Calculated properties

## MnScAsO(100) surface [P4/nmm], terminated by MnScAsO over MnScAsO, from the bulk band edges
r2SCAN results
IP: 3.78 eV

## VNbSrO6(10-10) surface [P3], terminated by a half-occupied layer of SrO2 over V, from the bulk band edges
HSE06 results
IP: 7.71 eV

## BeSrF4(001) surface [P21/c], terminated by F over F, Sr and BeF, from the bulk band edges
r2SCAN results
IP: 9.29 eV

## Bi2InCrO6 [P21/c], (10-1) surface, ending in O over O, from the bulk band edges
r²SCAN+U results
IP: 4.96 eV

## Ba3GeO5(101) surface [P4/ncc], terminated by a half-occupied layer of O over O, O, Ba2O, O, Ba2Ge2, O, Ba2O, O, O, 2 O and O, from the bulk band edges
r2SCAN results
IP: 4.43 eV

## charge-ordered Co2YBaO5(101) surface, terminated by a half-occupied layer of O over O and O, from the bulk band edges
r2SCAN results
IP: 4.19 eV

## Bi6IrO12 [R-3], (11-20) surface, ending in Bi over O and BiO, from the bulk band edges
HSE06 results
IP: 5.17 eV

## Sn2Zn3O7(100) surface [Cmc21], terminated by ZnO over O, from the bulk band edges
r2SCAN results
IP: 6.72 eV

## YN3O9(101) surface [P21/c], terminated by a half-occupied layer of O over a half-occupied layer of N2O4, YO, a half-occupied layer of O and NO, from the bulk band edges
r²SCAN+rVV10 results
IP: 8.39 eV

## massicot (PbO), (100) surface plane, terminated by Pb over O, from the bulk band edges
r²SCAN+rVV10 results
IP: 4.98 eV

## AsPO5 [P212121], (010) surface, ending in O over O and As, from the bulk band edges
r2SCAN results
IP: 10.09 eV

## Y5La11O24(110) surface [C2], terminated by LaO2 over Y2O2, LaO2 and LaO3, from the bulk band edges
HSE06 results
IP: 5.50 eV

## InTeCl(100) surface [P21/c], terminated by TeCl over In, from the bulk band edges
r²SCAN+rVV10 results
IP: 6.46 eV

## K6Co2O7 [P21/c], (001) surface, ending in O over K and CoO, from the bulk band edges
r²SCAN+U results
IP: 4.23 eV

## wurtzite CdS(21-30) surface [P63mc], terminated by CdS over CdS, from the bulk band edges
HSE06 results
IP: 6.68 eV
observed: CdS (P63mc): ionisation energy = 7.21 eV

## AlCuTeS(110) surface [Cc], terminated by Te over Al, from the bulk band edges
r2SCAN results
IP: 5.38 eV

## Y2Ti2O7 [C2/m], (111) surface, ending in O over O and Y, from the bulk band edges
r2SCAN results
IP: 6.58 eV

## Y2Bi2O7 [P21], (001) surface, ending in O over Bi, from the bulk band edges
HSE06 results
IP: 6.33 eV

## hexagonal Ge2Sb2Te5 [P-3m1], (0001) surface, ending in Te over Sb, from the bulk band edges
HSE06 results
IP: 4.57 eV

## KHC2O4(10-2) surface [P21/c], terminated by K over HCO3, from the bulk band edges
HSE06 results
IP: 7.06 eV

## PtBa4O6(10-11) surface [R-3c], terminated by Ba over O, from the bulk band edges
r2SCAN results
IP: 3.38 eV

## orthorhombic CrBiO3(100) surface, terminated by 2 O over Bi, from the bulk band edges
HSE06 results
IP: 5.83 eV

## TiZrPb2O6(11-20) surface [R3m], terminated by O over a half-occupied layer of O and Pb2ZrTiO2, from the bulk band edges
HSE06 results
IP: 5.38 eV

## Bi2CsBr7(011) surface [P-1], terminated by 2 Br over CsBr, from the bulk band edges
r²SCAN+rVV10 results
IP: 6.84 eV

## Li2SnO6H6(011) surface [P21/c], terminated by a half-occupied layer of H over Li, from the bulk band edges
HSE06 results
IP: 7.38 eV

## SrSiS3 [C2/m], (001) surface, ending in SrS3 over 2 Si, from the bulk band edges
HSE06 results
IP: 5.73 eV

## Na2BaMg(PO4)2 [P-3], (0001) surface, ending in half a plane of Ba over O, from the bulk band edges
r2SCAN results
IP: 5.52 eV

## PdCoZnO4(101) surface [Imma], terminated by a half-occupied layer of Co over Zn, from the bulk band edges
HSE06 results
IP: 5.32 eV

## FeS6F2 [P-1], (012) surface, ending in S over F, from the bulk band edges
HSE06 results
IP: 5.95 eV

## ZrSe3(130) surface [Cmcm], terminated by Se over Se and ZrSe, from the bulk band edges
HSE06 results
IP: 5.63 eV

## Ba10P6O24S(0001) surface [P-3], terminated by Ba over 3 O, from the bulk band edges
r2SCAN results
IP: 3.80 eV

## AgBiFe2O8(111) surface [P1], terminated by O over FeO, from the bulk band edges
r2SCAN results
IP: 6.21 eV